Task: estimate the r2SCAN result for orthorhombic Ga2ZnCo6V3 [Immm, orthorhombic].
Answer: atomic volume 11.6 Å3/atom

Task: estimate the v2-sregTM result for orthorhombic ordered Ba0.5Ca0.5Mo2O4 [Amm2, orthorhombic].
Answer: DOS within ~0.4 eV of EF 0.318 states/eV per atom

Q: What does PET-MAD-S 1.6 (machine-learned potential) give for rhombohedral LaKO2 [R-3m, rhombohedral] (2.5 GPa)?
A: The average κL at room temperature is 6.316 W/(m K), the 300 K lattice thermal conductivity (LTC) transverse to the c axis is 7.754 W/(m K), the lattice thermal conductivity parallel to c (300 K) is 3.440 W/(m K) and the direction-averaged lattice contribution to the thermal conductivity at room temperature with every element isotopically pure is 6.341 W/(m K).

Task: estimate the PBEsol result for tetragonal Sn2YAl [I4/mmm, tetragonal] (remark: without LO-TO splitting).
Answer: top zone-centre optical mode 228 cm-1

Task: estimate the r2SCAN result for monoclinic BiInO4 [P2/c, monoclinic] (ε_biax = -1.5% in the (001) plane).
Answer: strain energy per atom 4.567 meV/atom and average in-plane normal stress (+ tensile, − compressive) -3.823 GPa

Task: estimate the PBEsol result for orthorhombic Ni3S [Cmcm, orthorhombic] (in the unit cell of Pd3S).
Answer: lowest optical phonon frequency at Γ (imaginary shown as negative) -65.91 cm-1

Q: What does PBEsol give for monoclinic BiAsTe3 [P2_1/m, monoclinic]?
A: The lowest optical phonon frequency at Γ (imaginary shown as negative) is 27.37 cm-1.

Task: estimate the r2SCAN result for tetragonal K2SCl4I2 [I4/m, tetragonal].
Answer: electron effective mass 0.54 m_e

Q: What does MS-B86bl give for orthorhombic InCu2 [Cmcm, orthorhombic] (ε_biax = +0.5% in the (001) plane)?
A: The computed band gap is 0.00 eV.

Task: estimate the r2SCAN result for MgCdPt2In2 [P-4m2] (+2% biaxial strain in the (001) plane, other dimensions held).
Answer: average nearest-neighbor distance ⟨dNN⟩ 2.782 angstrom, minimum first-shell distance around Cd 2.808 angstrom and longest Cd–neighbour distance in the first coordination sphere 2.808 angstrom

Q: What does OFR2 give for orthorhombic Ag3AuLa2 [Pmm2, orthorhombic] (2 GPa)?
A: The DOS within ~0.2 eV of EF is 0.830 states/eV per atom.

Q: What does HSE06 give for BeCdSi2As4 [I-4] (-2.25% uniaxial strain along [001], other dimensions held)?
A: The computed smallest valence-to-conduction band gap at the same k-point is 1.800 eV, the strain energy per atom is 4.121 meV/atom and the applied uniaxial stress (σ > 0 for tension) is -2.769 GPa.